First-principles data

Au2ZnAt4 [I-42m], (101) surface, 11.4 Å film | DFT-PBEsol | CBM depth below vacuum: 4.13 eV
Co-Pt-Ni-Al compound Co2PtNiAl2 [P4mm, no. 99] | DFT-PBEsol | magnetic moment: 0.23 μ_B/atom
Sn2Ge5Si [Pm, no. 6], neutral tin vacancy (next to 2 Ge and 2 Si), 32-atom cell, chemical potentials of the pure elements | PET-OMAD-S (machine-learned potential) | E_f: 2.65 eV
m-ZrO2, substitutional indium impurity at the zirconium site, substituted fraction x = 1/16 | r2SCAN+D3(BJ)-ATM | substitutional energy: 8.24 eV
GaSF, sheet | DFT-PBEsol | CBM depth below vacuum: 4.70 eV
Zn8Se3Te5 [Cm, no. 8], neutral selenium-on-tellurium antisite defect (site 3 of 5), periodic cell with 32 atoms | DFT-r2SCAN | calculated widest band gap in the vicinity of the Fermi level: 1.265 eV | calculated HOMO-LUMO gap: 1.265 eV
Hf-Cu-Zn compound HfCuZn [P-6m2, no. 187] | r2SCAN+SOC | electronic DOS in a window of about ±0.2 eV centered on the Fermi energy: 0.712 states/eV per atom | mean carrier speed at the Fermi energy: 4.707 10⁵ m/s
Ti-Mo-Ir compound Ti4MoIr5 [P4/mmm, no. 123] | PET-OMAD-S (machine-learned potential) | volume: 14.6 Å³/atom
scandium copper selenide (Sc5CuSe8) [F-43m, no. 216] | PET-MAD-S 1.6 (machine-learned potential) | volume: 24.4 Å³/atom
Pt-Pd-Ni compound PtPdNi2 [Cm, no. 8], neutral platinum vacancy, periodic cell with 36 atoms | DFT-r2SCAN | electronic DOS in a window of about ±0.4 eV centered on the Fermi energy: 0.942 states/eV per atom | DOS spin polarization near E_F: -61.91 % | net spin magnetization integrated over the cell: 21.17 Bohr magnetons | maximum site-projected spin moment: 1.036 Bohr magnetons
IrCu, (100) film, about 11 Å thick ({111} on the underlying cubic axes), with Ag for the outermost Cu | DFT-PBEsol | average nearest-neighbor distance ⟨d_NN⟩: 2.564 Å | thickness t measured between outermost atomic centres: 9.437 Å | nearest-neighbour distance from a substitution site to the rest of the slab: 2.672 Å
zinc hafnium nitride (ZnHfN2) [I-42d, no. 122], (110)-oriented surface, film 6.6 angstroms in thickness | DFT-PBEsol | VBM depth below vacuum: 3.93 eV
Ru-Ir compound RuIr4 [I4/m, no. 87], (110)-oriented surface, film 4.3 angstroms in thickness | DFT-HSE06 (remark: doubtful: it includes the strain energy of another functional's geometry) | surface energy σ: 3.75 J m⁻²
Ag-In compound Ag4In [R-3m, no. 166] | r2SCAN+D3(BJ) (remark: doubtful) | electronic DOS in a window of about ±0.2 eV centered on the Fermi energy: 0.315 states/eV per atom
Na2TcI6 [R-3], Te substituting for I, 1 in 24 | r2SCAN+rVV10 | electronic DOS in a window of about ±0.4 eV centered on the Fermi energy: 0.729 states/eV per atom
hafnium sulfide (HfS2) [Fd-3m, no. 227] | DFT-r2SCAN | enthalpy of formation: -1.82 eV per atom
barium strontium chromium oxide (BaSrCrO4) [P2_1/m, no. 11], (010)-oriented surface, film 14.4 angstroms in thickness | r2SCAN+rVV10 | maximum site-projected spin moment: 1.560 Bohr magnetons
Sr-In compound SrIn8 [I4/mmm, no. 139], (100)-oriented surface, film 14.7 angstroms in thickness | DFT-HSE06 (remark: doubtful) | electronic DOS in a window of about ±0.2 eV centered on the Fermi energy: 0.306 states/eV per atom
titanium germanide (Ti5Ge3) [P-31m, no. 162], substitutional gallium impurity at the germanium site, substituted fraction x = 1/18 | vdW-DF3-opt1 | electronic DOS in a window of about ±0.4 eV centered on the Fermi energy: 0.771 states/eV per atom
hafnium platinum silicide (Hf2PtSi2) [P4/mbm, no. 127] | PET-OMat-S (machine-learned potential) | incompressibility: 163 GPa
strontium zinc aluminum germanide (Sr2Zn4AlGe3) [P-4m2, no. 115], neutral boron interstitial, periodic cell with 30 atoms | DFT-r2SCAN | electronic DOS in a window of about ±0.4 eV centered on the Fermi energy: 0.213 states/eV per atom
yttrium copper phosphide (YCu4P2) [P4_2/mnm, no. 136], (001)-oriented surface, film 5.6 angstroms in thickness | DFT-PBEsol | work function: 4.28 eV
rubidium potassium iron oxide (Rb4K2Fe2O5) [Cm, no. 8], substitutional aluminum impurity at the iron site (site 1 of 2), substituted fraction x = 1/4 | r2SCAN+rVV10 | net spin magnetization integrated over the cell: 3 Bohr magnetons | maximum site-projected spin moment: 3.274 Bohr magnetons
InSbTe4 [C2/m], (010) surface, 4.3 Å film | mBEEF (remark: doubtful: it includes the strain energy of another functional's geometry) | surface energy σ: 0.09 J m⁻²
La2PdO2 [I4/mmm], Gd substituting for La, 1 in 10 | SevenNet-0 (machine-learned potential) | substitutional energy: -0.40 eV
magnesium nickel oxide (MgNiO3) [R-3, no. 148], (0001)-oriented surface, film 9.0 angstroms in thickness | DFT (LDA) (remark: doubtful: it includes the strain energy of another functional's geometry) | surface energy σ: 1.02 J m⁻²
Ca-Mg-Ag compound Ca3Mg2Ag [C2/m, no. 12], neutral hydrogen interstitial, 36-atom cell, chemical potentials of the pure elements | SevenNet-0 (machine-learned potential) | E_f: -0.62 eV
tantalum tungsten carbide (TaWC2) [P-6m2, no. 187], (11-20)-oriented surface, film 4.4 angstroms in thickness | DFT-HSE06 | electronic DOS in a window of about ±0.2 eV centered on the Fermi energy: 0.291 states/eV per atom
Sr-In-Al compound Sr6InAl [I4/mmm, no. 139] | DFT-PBEsol | electronic DOS in a window of about ±0.2 eV centered on the Fermi energy: 0.997 states/eV per atom | Voigt–Reuss–Hill shear modulus: 11.54 GPa | polycrystalline Young's modulus (Hill): 28.59 GPa | C11: 35.49 GPa | C12: 7.35 GPa | C13: 13.77 GPa
rhombohedral Al4C3, substitutional iridium impurity at the aluminum site (4-fold site), substituted fraction x = 1/36 | DFT-HSE06 | lattice constant a: 3.322 Å | lattice constant c: 25.23 Å | per-atom volume change ΔV/V_0: 0.595 %
LN-type ZnSnO3, substitutional gold impurity at the tin site, substituted fraction x = 1/8 | DFT (LDA) | net spin magnetization integrated over the cell: 0.998 Bohr magnetons | maximum site-projected spin moment: 0.392 Bohr magnetons
MgZnSi2O6 [C2/c, no. 15], (001)-oriented surface, film 9.9 angstroms in thickness | rigid-ion Morse (force field) | surface energy σ: 1.62 J m⁻²